orthorhombic Ga2NiY (space group Cmcm), compare: structure by LDA against the same structure relaxed again -> LDA energy relative to the lower-energy structure reported for its trial -9 meV/atom
orthorhombic RhTiAs (space group Pnma), compare: structure by LDA against the same structure relaxed again -> LDA energy relative to the lower-energy structure reported for its trial -28 meV/atom
tetragonal Al2Y (space group I41/amd), compare: structure by LDA against the same structure relaxed again -> LDA energy relative to the lower-energy structure reported for its trial 150 meV/atom
monoclinic Nb2O5 (space group C2/m), compare: structure by LDA against the same structure relaxed again -> LDA energy relative to the lower-energy structure reported for its trial 47 meV/atom
hexagonal InLi2 (space group P6/mmm), compare: structure by LDA against the same structure -> LDA energy relative to the lower-energy structure reported for its trial 23 meV/atom
pyrochlore-type Sc2Si2O7, compare: structure by LDA against the same structure relaxed again -> LDA energy relative to the lower-energy structure reported for its trial -16 meV/atom
Fe2P-type Pt2Ge (space group P-62m), compare: structure by LDA against the same structure relaxed again -> LDA energy relative to the lower-energy structure reported for its trial 34 meV/atom